Calculated properties

* methylated amorphous SiO2 (a model of SiOCH), with 2.8 Si-CH3 and 1.4 OH per nm², tricarbonyl(trimethylenemethane)ruthenium adsorbed on a full inhibitor layer of octylphosphonic acid (bound by OctPO3H2 + OH* → PC8H18O3* + H2O; 0.7 per nm²), 1.45 nm² cell: ωB97M-V//r²SCAN+rVV10 (remark: not checked against measurements; one patch of a glass that a learned potential made; the slab may have a lower form) adsorption energy for molecular (undissociated) adsorption, negative if favorable -0.70 eV
* W (110), bare, H2O adsorbed on a full inhibitor layer of chlorotrimethylsilane (bound by SiMe3Cl → SiC3H9* + Cl*; 2.0 per nm²), 1.48 nm² cell: rev-vdW-DF2//r²SCAN+rVV10 (remark: r2SCAN+rVV10 missed its lab check on layers' densities and losses; includes a rearrangement of the surface) adsorption energy for molecular (undissociated) adsorption, negative if favorable -0.50 eV
* Ru (0001), bare, tricarbonyl(2,3-dimethylbutadiene)ruthenium adsorbed on a full inhibitor layer of butylphosphonic acid (bound by BuPO3H2 → PC4H10O3* + ½ H2; 5.7 per nm²), 1.57 nm² cell: r²SCAN+rVV10 (remark: not checked against measurements; the reference layer relaxed to a lower form) adsorption energy for molecular (undissociated) adsorption, negative if favorable -0.49 eV
* β-Si3N4(0001) surface with OH and NH densities of 6.0 and 6.0 nm⁻², respectively, tetrakis(dimethylamido)hafnium adsorbed, 1.50 nm² cell: ωB97M-V//r²SCAN+rVV10 (remark: not checked against measurements; the slab has a lower form) adsorption energy for molecular (undissociated) adsorption, negative if favorable -1.05 eV
* a-Al2O3 slab with 7.2 surface OH per nm², isopropoxodimethylaluminium adsorbed on a full inhibitor layer of bis(dimethylamino)dimethylsilane (bound by SiMe2(NMe2)2 + H* → SiC4H12N* + C2H7N; 1.8 per nm²), 1.11 nm² cell: rev-vdW-DF2//r²SCAN+rVV10 (remark: not checked against measurements; one patch of a glass that a learned potential made; the slab has a lower form) adsorption energy for molecular (undissociated) adsorption, negative if favorable -1.68 eV
* clean TiN(100), HCOOH adsorbed, 1.16 nm² cell: RPBE//r²SCAN+rVV10 (remark: not checked against measurements) adsorption energy for molecular (undissociated) adsorption, negative if favorable -0.36 eV